According to PBEsol, PdNiGe2 (space group Pmn21) (+3% uniaxial strain along [001]) has a maximum first-shell bond length around nickel of 2.953 Å and a mean strain normal to the load axis of -1.094 %.

According to MACE-MPA-0 (machine-learned potential), MgIn2HfO6 (space group P-3m1) has an incompressibility of 149 GPa.

According to PBE, Nb6AsP5 (space group Imm2) (+2.4% uniaxial strain along [010]) has a density of states within about 0.4 eV of the Fermi energy of 0.278 states/eV per atom.

According to r2SCAN, an ultrathin sheet of PbGeSe2Te has a density of states within about 0.2 eV of the Fermi energy of 0.658 states/eV per atom.

In experiments on Ca (fcc, Fm-3m) at ambient pressure, the Young's modulus is 21 GPa. In experiments on Ca (α (A1), Fm-3m) at ambient pressure, the shear modulus is 7.9 GPa (298 K). At the MACE-MPA-0 (machine-learned potential) level, Ca (space group Fm-3m) (at 8 GPa) shows a G_VRH of 11.23 GPa, a Hill-averaged Young's modulus of 30.80 GPa, an elastic constant C11 of 42.67 GPa, an elastic constant C12 of 38.53 GPa and an elastic constant C44 of 28.27 GPa.

According to PBE+D3, ordered In0.5Ga0.5S (space group P-3m1) has a reciprocal of the direction-averaged inverse hole effective mass of 0.321 mₑ.

According to PBEsol, Ba10InAl10Bi (space group Pmm2) ((001) plane strained biaxially by +2.4%, remaining dimensions unchanged) has a density of states within about 0.4 eV of the Fermi energy of 0.538 states/eV per atom, an energy difference ΔE with respect to the unstrained lattice of 8.573 meV atom⁻¹ and a mean in-plane stress σ∥ (positive = tensile) of 1.708 GPa.

According to GLLB-SC, Cu2CdTiTe4 (space group I-42m) has a calculated band gap of 0.90 eV.